r²SCAN gives Au4Sn2BiSb in I4/mmm a density of states at the Fermi level with spin-orbit coupling of 0.46 per eV per atom.
r²SCAN predicts that HfTi2Rh5 in Pbam has a density of states at the Fermi level with spin-orbit coupling of 0.46 per eV per atom and an E_coh (SOC) of 6.02 eV atom⁻¹.
r²SCAN predicts that Pt4CuSn in C2/m has a density of states at the Fermi level with spin-orbit coupling of 0.44 per eV per atom.
r²SCAN gives Nb4Ru5Ir4 in I4/m a density of states at the Fermi level with spin-orbit coupling of 0.61 per eV per atom and an E_coh (SOC) of 6.64 eV atom⁻¹.
r²SCAN predicts that Zr3IrGa3 in Cmcm has a density of states at the Fermi level with spin-orbit coupling of 0.53 per eV per atom.
r²SCAN gives Ti8CoAu3 in P4/mmm a density of states at the Fermi level with spin-orbit coupling of 0.48 per eV per atom.
r²SCAN gives La3Ir2In4 in P-6 a density of states at the Fermi level with spin-orbit coupling of 0.55 per eV per atom.
r²SCAN+U gives BiMn2PtO8 in Cmmm a density of states at the Fermi level with spin-orbit coupling of 0.09 per eV per atom.
r²SCAN predicts that B2 AuCd in Pm-3m has a density of states at the Fermi level with spin-orbit coupling of 0.25 per eV per atom.
r²SCAN predicts that Pd2Pt5Sn in Pbam has a density of states at the Fermi level with spin-orbit coupling of 0.77 per eV per atom.
r²SCAN gives Rh9Ir2Zn in P4/mmm a density of states at the Fermi level with spin-orbit coupling of 1.05 per eV per atom and an E_coh (SOC) of 5.20 eV atom⁻¹.
r²SCAN predicts that HfTi2Ga in P4/mmm has a density of states at the Fermi level with spin-orbit coupling of 0.76 per eV per atom.
r²SCAN gives Mg8IrGe2 in C2/m a density of states at the Fermi level with spin-orbit coupling of 0.20 per eV per atom.
r²SCAN predicts that HfCu6Si2 in P4/mmm has a density of states at the Fermi level with spin-orbit coupling of 0.33 per eV per atom and an E_coh (SOC) of 4.51 eV atom⁻¹.
r²SCAN predicts that RhPd2Pt8 in C2/m has a density of states at the Fermi level with spin-orbit coupling of 1.48 per eV per atom.
r²SCAN gives Au4Ga3 in I4/mmm a density of states at the Fermi level with spin-orbit coupling of 0.21 per eV per atom.